First-principles data

compound	symmetry	system	theory	result
cubic ZrB	-	-	TPSS	cell volume per atom 15 Å³/atom
InGa₂AlAs₄	P4̄m2	fixed InGa₂AlP₄ cell	HSE06@PBE	calculated direct gap Eg,dir 1.719 eV